Calculated properties

Task: estimate the r2SCAN+rVV10 result for NH3 on hydroxylated α-Al2O3 (0001) with 5.1 on-top OH and 5.1 bridging OH groups per nm² (coverage 0.73 per nm², reacted: NH4 (with H from the surface, unbound)) (remark: not checked against measurements; other products may be lower).
Answer: reactive adsorption energy from the gas (negative if exothermic) -1.87 eV

Q: What does rev-vdW-DF2//r2SCAN+rVV10 give for SiMe3(NEt2) adsorbed on amorphous SiO2 with 4.1 OH per nm² (coverage 0.69 per nm², reacted: SiC7H20N (with H from the surface, unbound)) (remark: the same calculation in r2SCAN+rVV10 missed its lab check; one small patch, and a learned potential made the glass; the surface is metastable, as it has a lower form; other products may be lower)?
A: The reactive adsorption energy from the gas (negative if exothermic) is -1.09 eV.

Task: estimate the rev-vdW-DF2//r2SCAN+rVV10 result for adsorbed GeH4 on unpassivated Si(100) with a p(2×2) buckled-dimer reconstruction (coverage 0.85 per nm², reacted: split into GeH3 (on Si) and H (on Si), 1 Ge-H bond opened) (remark: the same calculation in r2SCAN+rVV10 missed its lab check; other products may be lower).
Answer: reactive adsorption energy from the gas (negative if exothermic) -1.91 eV

Task: estimate the RPBE-D3//r2SCAN+rVV10 result for O3 on Cl-terminated Si0.5Ge0.5(100)-(2×1), with one Cl per dimer atom (coverage 0.82 per nm², reacted: split into 2 × O (on Si) and O (on Ge and Si), 2 O-O bonds opened) (remark: not checked against measurements; one random arrangement of the alloy; other products may be lower).
Answer: reactive adsorption energy from the gas (negative if exothermic) -10.46 eV

Q: What does RPBE-D3//r2SCAN+rVV10 give for ClF3 adsorbed on 4H-SiC(0001), with one H on each top Si atom (coverage 1.02 per nm², reacted: split into FCl (unbound) and 2 × F (on Si), 2 Cl-F bonds opened) (remark: not checked against measurements; other products may be lower)?
A: The reactive adsorption energy from the gas (negative if exothermic) is -6.47 eV.

Task: estimate the ωB97M-V//r2SCAN+rVV10 result for F2 on fluorinated m-HfO2(-111), surface F density 18.3 × 10¹⁴ cm⁻² (coverage 0.76 per nm², reacted: split into 2 × F (on Hf), 1 F-F bond opened) (remark: not checked against measurements; the surface is metastable, as it has a lower form; other products may be lower).
Answer: reactive adsorption energy from the gas (negative if exothermic) -3.15 eV

Task: estimate the vdW-DF2 result for HfCp2Cl2 adsorbed on bare θ-TaN(0001), ending in Ta (coverage 1.12 per nm², reacted: split into HfC10H10Cl (on Ta) and Cl (on Ta), 1 Hf-Cl bond opened) (remark: the same calculation in r2SCAN+rVV10 missed its lab check; the surface is metastable, as it has a lower form; other products may be lower).
Answer: reactive adsorption energy from the gas (negative if exothermic) -1.97 eV

Q: What does HSE06-D3//r2SCAN+rVV10 give for SiH3(NMe2) adsorbed on fluorinated wurtzite ZnO(10-10), with 11.9 F per nm² (coverage 0.75 per nm², reacted: split into SiC2H8N (on O) and H (on Zn), 1 Si-H bond opened) (remark: not checked against measurements; the surface is metastable, as it has a lower form; other products may be lower)?
A: The reactive adsorption energy from the gas (negative if exothermic) is -1.38 eV.